{"formula": "amorphous In-Ga-O with In:Ga = 1:2", "case": "O atom (bonded to 1 In and 3 Ga; 2.41 Å from the defect) at interstitial H (charge -1; as H on metal; nearest metals Ga at 1.7 Å, In at 1.9 Å, Ga at 3.1 Å, Ga at 3.2 Å and In at 3.2 Å)", "xc": "HSE06 on r²SCAN geometries", "remark": "such values missed their lab check; a learned potential made the glass; usually not the lowest form at this charge; includes a lasting rearrangement of the glass; the sign means little, as η is near 1", "¹⁷O quadrupolar coupling constant C_Q [MHz]": 3.31}
{"formula": "amorphous In-Zn oxide (In:Zn = 2:1)", "case": "O atom (bonded to 2 In and 3 Zn at 1.95 to 2.64 Å), defect-free, quenched sample 4", "xc": "r²SCAN with semicore states", "remark": "such values missed their lab check; a learned potential made the glass", "¹⁷O quadrupolar coupling constant C_Q [MHz]": 1.82}
{"formula": "amorphous InGaZnO4 cooled from the melt at 3 K/ps", "case": "O atom (bonded to 1 In and 3 Zn; 3.62 Å from the defect) at an O vacancy holding two H (charge 0; as two H on metals; the missing O was bonded to 2 In and 2 Zn; nearest metals In at 2.0 Å, Zn at 2.0 Å, Zn at 2.2 Å, In at 2.7 Å and Ga at 3.3 Å)", "xc": "r2SCAN meta-GGA", "remark": "such values missed their lab check; a learned potential made the glass", "¹⁷O quadrupolar coupling constant C_Q [MHz]": 1.33, "electric field gradient asymmetry parameter": 0.75}
{"formula": "amorphous In-Ga-Zn-O (In:Ga:Zn = 4:1:1)", "case": "O atom (bonded to 3 In and 1 Ga; 3.53 Å from the defect) at an O vacancy (charge 0; the missing O was bonded to 3 In and 2 Zn; nearest metals In at 1.5 Å, In at 2.3 Å, In at 2.4 Å, Zn at 2.4 Å and Zn at 2.5 Å)", "xc": "r2SCAN meta-GGA", "remark": "such values missed their lab check; a learned potential made the glass", "¹⁷O quadrupolar coupling constant C_Q [MHz]": -2.94, "electric field gradient asymmetry parameter": 0.33}
{"formula": "amorphous In-Ga-Zn oxide (In:Ga:Zn = 3:1:1)", "case": "O atom (bonded to 2 In, 1 Ga and 1 Zn; 3.04 Å from the defect) at an O vacancy holding one H (charge -1; as H on metal; the missing O was bonded to 2 In and 2 Zn; nearest metals Zn at 1.7 Å, Zn at 1.9 Å, In at 2.4 Å, Zn at 2.5 Å and Ga at 3.2 Å)", "xc": "HSE06 on r²SCAN geometries", "remark": "such values missed their lab check; a learned potential made the glass; it may ionize in a larger cell; metals trap two of the electrons, and in HSE06 such forms are almost never as stable as charge +1; includes a lasting rearrangement of the glass", "¹⁷O quadrupolar coupling constant C_Q [MHz]": 2.07}
{"formula": "amorphous In-Zn oxide (In:Zn = 1:2)", "case": "O atom (bonded to 1 In and 3 Zn; 2.74 Å from the defect) at interstitial H (charge -1; as H on metal; nearest metals Zn at 1.6 Å, In at 2.2 Å, Zn at 2.4 Å, In at 3.1 Å and Zn at 3.1 Å)", "xc": "HSE06 on r²SCAN geometries", "remark": "such values missed their lab check; a learned potential made the glass; usually not the lowest form at this charge", "¹⁷O quadrupolar coupling constant C_Q [MHz]": -2.69}
{"formula": "amorphous In-Ga-Zn-O (In:Ga:Zn = 1:4:1)", "case": "O atom (of a hydroxyl; neighbours Ga at 1.85 Å (which has 5 O), Zn at 1.94 Å (4 O); H at 0.989 Å; 0.99 Å from the defect) at an O vacancy holding two H (charge +2; as one H on metal and a hydroxyl; the missing O was bonded to 3 Ga and 1 Zn; nearest metals Ga at 1.8 Å, Ga at 2.0 Å, Ga at 2.4 Å, Zn at 2.7 Å and Ga at 3.5 Å)", "xc": "LAK on r²SCAN geometries", "remark": "such values missed their lab check; a learned potential made the glass; the sign means little, as η is near 1", "¹⁷O quadrupolar coupling constant C_Q [MHz]": 5.72, "electric field gradient asymmetry parameter": 0.98}
{"formula": "amorphous In-Ga oxide (In:Ga = 2:1)", "case": "O atom (bonded to 3 In and 1 Ga; 3.09 Å from the defect) (the higher in coupling of 2 such) at an O vacancy holding one H (charge +1; as H on metal; the missing O was bonded to 2 In and 1 Ga; nearest metals Ga at 1.9 Å, In at 2.1 Å, In at 2.7 Å, In at 3.3 Å and In at 3.5 Å)", "xc": "HSE06 on r²SCAN geometries", "remark": "such values missed their lab check; a learned potential made the glass", "¹⁷O quadrupolar coupling constant C_Q [MHz]": 2.68}
{"formula": "amorphous In-Ga-Zn-O (In:Ga:Zn = 1:1:4)", "case": "O atom (bonded to 3 In at 2.08 to 2.11 Å), pristine, quenched model 5", "xc": "LAK on r²SCAN geometries", "remark": "such values missed their lab check; a learned potential made the glass", "¹⁷O quadrupolar coupling constant C_Q [MHz]": 3.61}
{"formula": "amorphous Ga-Zn oxide (Ga:Zn = 1:2)", "case": "O atom (bonded to 2 Ga and 2 Zn at 1.88 to 2.08 Å), defect-free, quenched sample 6", "xc": "LAK on r²SCAN geometries", "remark": "such values missed their lab check; a learned potential made the glass", "¹⁷O quadrupolar coupling constant C_Q [MHz]": -2.04}
{"formula": "amorphous In-Ga oxide (In:Ga = 3:1)", "case": "O atom (bonded to 3 In and 1 Ga; 2.65 Å from the defect) at an O vacancy (charge +2; the missing O was bonded to 2 In and 2 Ga; nearest metals Ga at 2.0 Å, Ga at 2.1 Å, In at 2.6 Å, In at 2.7 Å and In at 3.6 Å)", "xc": "r2SCAN meta-GGA", "remark": "such values missed their lab check; a learned potential made the glass", "¹⁷O quadrupolar coupling constant C_Q [MHz]": -2.51, "electric field gradient asymmetry parameter": 0.88}
{"formula": "amorphous Ga-Zn-O with Ga:Zn = 1:1", "case": "O atom (bonded to 1 Ga and 2 Zn; 3.01 Å from the defect) at an O vacancy (charge +2; the missing O was bonded to 2 Ga and 1 Zn; nearest metals Zn at 2.5 Å, Ga at 2.9 Å, Ga at 2.9 Å, Zn at 2.9 Å and Ga at 3.1 Å)", "xc": "HSE06 on r²SCAN geometries", "remark": "such values missed their lab check; a learned potential made the glass; includes a lasting rearrangement of the glass", "¹⁷O quadrupolar coupling constant C_Q [MHz]": 4.73}
{"formula": "amorphous In-Ga-Zn-O (In:Ga:Zn = 4:2:3)", "case": "O atom (bonded to 1 In, 1 Ga and 1 Zn; to 2 In, 1 Ga and 1 Zn without the defect; 3.54 Å from the defect) at an O vacancy with one H 2.8 Å away (charge -1; as H on metal; the missing O was bonded to 3 In; the metals nearest to the vacant site are In at 1.9 Å, In at 2.0 Å, In at 2.5 Å, In at 3.1 Å and In at 3.2 Å)", "xc": "HSE06 on r²SCAN geometries", "remark": "such values missed their lab check; a learned potential made the glass; metals trap two of the electrons, and in HSE06 such forms are almost never as stable as charge +1", "¹⁷O quadrupolar coupling constant C_Q [MHz]": 3.04}
{"formula": "amorphous Ga-Zn-O with Ga:Zn = 1:5", "case": "O atom (bonded to 4 Zn at 1.96 to 2.03 Å), pristine, quenched model 4", "xc": "LAK on r²SCAN geometries", "remark": "such values missed their lab check; a learned potential made the glass", "¹⁷O quadrupolar coupling constant C_Q [MHz]": 3.17}
{"formula": "amorphous In-Ga-O with In:Ga = 1:5", "case": "O atom (bonded to 2 In and 2 Ga; 2.70 Å from the defect) at an O vacancy (charge 0; the missing O was bonded to 3 Ga; nearest metals Ga at 1.5 Å, Ga at 2.0 Å, Ga at 2.1 Å, In at 3.5 Å and Ga at 3.7 Å)", "xc": "r2SCAN meta-GGA", "remark": "such values missed their lab check; a learned potential made the glass", "¹⁷O quadrupolar coupling constant C_Q [MHz]": -4.32, "electric field gradient asymmetry parameter": 0.51}
{"formula": "amorphous In-Ga-Zn-O (In:Ga:Zn = 2:1:3)", "case": "O atom (bonded to 1 Ga and 2 Zn; 2.77 Å from the defect) at an O vacancy holding one H (charge +1; as H on metal; the missing O was bonded to 1 Ga and 3 Zn; nearest metals Zn at 1.8 Å, Zn at 2.0 Å, Zn at 2.3 Å, Ga at 2.9 Å and Zn at 3.4 Å)", "xc": "LAK on r²SCAN geometries", "remark": "such values missed their lab check; a learned potential made the glass", "¹⁷O quadrupolar coupling constant C_Q [MHz]": 3.73}
{"formula": "amorphous In-Zn-O with In:Zn = 1:5", "case": "O atom (bonded to 4 Zn; to 5 Zn without the defect; 3.51 Å from the defect) at interstitial H (charge +1; as a hydroxyl; nearest metals Zn at 2.4 Å, Zn at 2.6 Å, Zn at 2.6 Å, Zn at 2.8 Å and Zn at 2.9 Å)", "xc": "HSE06 on r²SCAN geometries", "remark": "such values missed their lab check; a learned potential made the glass; includes a lasting rearrangement of the glass", "¹⁷O quadrupolar coupling constant C_Q [MHz]": -1.96}
{"formula": "am-Ga2O3", "case": "O atom (bonded to 3 Ga; 2.92 Å from the defect) (the lower in coupling of 2 such) at an O vacancy holding two H (charge +2; as one H on metal and a hydroxyl; the missing O was bonded to 3 Ga; nearest metals Ga at 1.8 Å, Ga at 1.9 Å, Ga at 2.3 Å, Ga at 3.0 Å and Ga at 3.7 Å)", "xc": "HSE06 on r²SCAN geometries", "remark": "such values missed their lab check; a learned potential made the glass", "¹⁷O quadrupolar coupling constant C_Q [MHz]": 5.86}
{"formula": "amorphous In-Ga-Zn-O (In:Ga:Zn = 1:3:6)", "case": "O atom (bonded to 2 Ga and 1 Zn; 3.04 Å from the defect) (the higher in coupling of 2 such) at an O vacancy (charge 0; the missing O was bonded to 1 Ga and 3 Zn; nearest metals Zn at 1.5 Å, Ga at 1.6 Å, Zn at 2.0 Å, Zn at 2.7 Å and Zn at 3.5 Å)", "xc": "HSE06 on r²SCAN geometries", "remark": "such values missed their lab check; a learned potential made the glass", "¹⁷O quadrupolar coupling constant C_Q [MHz]": 6.45}
{"formula": "amorphous In-Ga-Zn-O (In:Ga:Zn = 3:2:1)", "case": "O atom (neighbours In at 2.02 Å (which has 4 O), In at 2.07 Å (5 O), In at 2.19 Å (5 O); 2.58 Å from the defect) at an O vacancy (charge +2; the missing O was bonded to 4 In; nearest metals In at 2.3 Å, In at 2.5 Å, In at 2.6 Å, In at 2.9 Å and In at 3.2 Å)", "xc": "HSE06 on r²SCAN geometries", "remark": "such values missed their lab check; a learned potential made the glass", "¹⁷O quadrupolar coupling constant C_Q [MHz]": 6.38, "electric field gradient asymmetry parameter": 0.35}
{"formula": "amorphous In-Ga-Zn oxide (In:Ga:Zn = 10:1:1)", "case": "O atom (bonded to 3 In and 1 Ga; 3.32 Å from the defect) at an O vacancy holding one H (charge -1; as H on metal; the missing O was bonded to 4 In; nearest metals In at 1.7 Å, In at 1.9 Å, In at 2.6 Å, In at 2.6 Å and In at 4.0 Å)", "xc": "r2SCAN meta-GGA", "remark": "such values missed their lab check; a learned potential made the glass; it may ionize in a larger cell; metals trap two of the electrons, and in HSE06 such forms are almost never as stable as charge +1", "¹⁷O quadrupolar coupling constant C_Q [MHz]": 1.42, "electric field gradient asymmetry parameter": 0.87}
{"formula": "amorphous In-Ga-Zn-O (In:Ga:Zn = 2:1:2)", "case": "O atom (bonded to 1 In, 1 Ga and 2 Zn; 3.36 Å from the defect) at an O vacancy holding one H (charge +1; as H on metal; the missing O was bonded to 2 In and 1 Zn; nearest metals In at 2.1 Å, Zn at 2.5 Å, Zn at 2.6 Å, In at 2.7 Å and Zn at 3.2 Å)", "xc": "HSE06 on r²SCAN geometries", "remark": "such values missed their lab check; a learned potential made the glass", "¹⁷O quadrupolar coupling constant C_Q [MHz]": 2.01}
{"formula": "amorphous In-Ga-Zn-O (In:Ga:Zn = 1:2:1)", "case": "O atom (neighbours Ga at 1.79 Å (which has 4 O), In at 2.03 Å (4 O), Zn at 2.12 Å (4 O); 2.84 Å from the defect) at interstitial H (charge -1; as H on metal; nearest metals Ga at 1.7 Å, In at 2.1 Å, Zn at 3.5 Å, Ga at 3.6 Å and Ga at 3.8 Å)", "xc": "LAK on r²SCAN geometries", "remark": "such values missed their lab check; a learned potential made the glass; usually not the lowest form at this charge; includes a lasting rearrangement of the glass", "¹⁷O quadrupolar coupling constant C_Q [MHz]": 4.27, "electric field gradient asymmetry parameter": 0.88}
{"formula": "amorphous In2O3", "case": "O atom (bonded to 4 In; 2.98 Å from the defect) at an O vacancy holding two H (charge 0; as two H on metals; the missing O was bonded to 3 In; nearest metals In at 2.2 Å, In at 2.3 Å, In at 2.4 Å, In at 3.2 Å and In at 3.2 Å)", "xc": "HSE06 on r²SCAN geometries", "remark": "such values missed their lab check; a learned potential made the glass", "¹⁷O quadrupolar coupling constant C_Q [MHz]": 3.97}